Simulation summary

- m-HfO$_{2}$, Hf monovacancy, charge +1, spin 1/2, about C1 symmetry, nucleus: Hf with 7 O at 2.02 to 2.24 Å, 4.22 Å from the atom with the most spin: HSE06 (remark: a lower, rearranged state exists; the state is in doubt; the isotropic part lacks core polarization) isotropic ¹⁷⁷Hf hyperfine coupling a 32.2 MHz, axial ¹⁷⁷Hf hyperfine coupling b (A∥ = a + 2b) 4.87 MHz
- HfZrO4 [Pc], vacancy of O next to a vacancy of O, polar orthorhombic phase, Hf and Zr in alternate (001) planes, charge +1, spin 1/2, on the O site with 1 Hf and 2 Zr at a mean 2.11 Å and the O site with 2 Hf and 2 Zr at a mean 2.19 Å, about C1 symmetry, nucleus: Hf with 7 O at 2.04 to 2.26 Å, 6.5 Å from the atom with the most spin: DD-PBE0 on HSE06 geometries (remark: the isotropic part lacks core polarization) isotropic ¹⁷⁷Hf hyperfine coupling a 11.1 MHz, axial ¹⁷⁷Hf hyperfine coupling b (A∥ = a + 2b) 0.35 MHz
- hafnon (HfSiO$_{4}$), substitutional N on the O site, charge +3, spin 1, about C1 symmetry, nucleus: Hf with 8 O at 2.00 to 2.68 Å, 3.66 Å from the atom with the most spin: DD-PBE0 on HSE06 geometries (remark: this charge is never the stable one; a lower, rearranged state exists; the isotropic part lacks core polarization) isotropic ¹⁷⁷Hf hyperfine coupling a 1.55 MHz, axial ¹⁷⁷Hf hyperfine coupling b (A∥ = a + 2b) 0.46 MHz